Computed values

[ωB97M-V//r2SCAN+rVV10] Si2H6 on the clean, siloxane-closed (0001) surface of α-quartz SiO2, coverage 0.70 per nm², intact (remark: not checked against measurements): adsorption energy, defined as E(adsorbate/surface) − E(surface) − E(free adsorbate) = -0.27 eV
[RPBE-D3//r2SCAN+rVV10] MoO2Cl2 on clean monoclinic HfO2(-111), coverage 0.76 per nm², intact (remark: not checked against measurements): adsorption energy, defined as E(adsorbate/surface) − E(surface) − E(free adsorbate) = -2.04 eV
[RPBE-D3//r2SCAN+rVV10] SiMe3(OEt) adsorbed on Si(100)-(2×1), with one Cl on each dimer atom, coverage 0.85 per nm², intact (remark: not checked against measurements): adsorption energy, defined as E(adsorbate/surface) − E(surface) − E(free adsorbate) = -0.38 eV